Wᵢ in 4H-silicon carbide (4H polytype, charge +3, spin 1/2, about Cs symmetry, nucleus: C with 4 Si at 1.89 to 2.04 Å and 1 W at 2.17 Å, 2.17 Å from the atom with the most spin, mean of 2 alike) was studied in HSE, where its principal ¹³C hyperfine value (smallest in size) equals -3.37 MHz, its principal ¹³C hyperfine value (middle in size) equals -4.17 MHz, its principal ¹³C hyperfine value (largest in size) equals 13.0 MHz and its core-polarization part of the isotropic ¹³C hyperfine coupling equals -5.97 MHz.